First-principles data

According to hybrid DFT (HSE06), calcium zinc selenide (CaZn2Se3) [P3m1] has a theoretical minimum direct band gap of 2.389 eV. According to PET-MAD-S 1.6 (machine-learned potential), lead diselenide (PbSe2) [I4/mcm] (remark: without LO-TO splitting) has a highest Γ-point phonon frequency of 249 cm-1.